Crystal & System & Functional & Remark & Net Ni growth per cycle (100 °C) [atoms/nm²] & Net Ni growth per cycle (200 °C) [atoms/nm²] \\
\hline
thermal ALD of Ni on Ni(111) from Ni(tmeda)Cl2, then O2, then NH3 & doses: 10 Pa for 2 s then 100 Pa for 10 s then 100 Pa for 10 s, with 5 s purges, tmeda: tetramethylethylenediamine & a mean-field microkinetic model on optB88-vdW//rev-vdW-DF2 (worse than guessing on published processes) & this model missed its lab check; the model has no sink for the precursor's carbon, so any that stays limits growth; saturation is unsure, as dense layers rebuild the surface; no growth of Ni, with solid NiO favoured; that may be false, as this functional puts deposition too far uphill & 0.00 & 0.00 \\